Simulation summary

PdSc₂Mg₂ in No. 139, (1 1 0) slab, 4.6 Å thick layer by r2SCAN meta-GGA => work function 3.33 eV
Rh₆Ca₂B in No. 225 by DFT (PBEsol) => formation energy -0.30 eV per atom
TaWS2Te2 in P-6m2, Nb substituting for Ta, 11.1% Nb by rVV10 (remark: doubtful: the cells may differ in a second way, such as a distortion that only some of them made, so their differences needn't come from the stated change) => DOS within ~0.4 eV of E_F 0.671 states/eV per atom
SnLiAs in No. 166, (101̄1) slab, 10.8 Å thick layer by HSE06 hybrid DFT => valence band maximum below the vacuum level 3.97 eV
USi₃ (uranium trisilicide) in No. 221, (1 1 1) slab, 11.5 Å thick layer by LDA+SOC => DOS within ~0.2 eV of E_F 1.285 states/eV per atom
InSn3Te4 in P4/mmm by r2SCAN meta-GGA => DOS within ~0.4 eV of E_F 0.241 states/eV per atom
Sn₂Tl₄La₃ in No. 12 by TM => DOS within ~0.4 eV of E_F 0.377 states/eV per atom
Sc2ZnAl3 in Pmm2, Li substituting for Zn, 12.5% Li by MVS => DOS within ~0.4 eV of E_F 0.435 states/eV per atom